{"compound": "half-Heusler HfNiSi", "method": "SCAN", "K_0 [GPa]": 171}
{"compound": "rock-salt LaSb", "space_group": "Fm-3m", "system": "-3% biaxial strain in the (001) plane, other dimensions held", "method": "DFT (PBEsol)", "remark": "doubtful", "phonon contribution to the basal-plane electrical resistivity at 300 K [μΩ cm]": 29.82, "300 K lattice-scattering resistivity along c [μΩ cm]": 36.08, "electron-phonon coupling strength λ": 0.088, "electron mean free path λ (300 K) [nm]": 28.16}